DFT results

Calculations on trigonal Y4AlGaN6 (P-3m1, no. 164) (1:1 superlattice) with PET-OMAD-S (machine-learned potential) yield a bulk modulus B_0 of 177 GPa.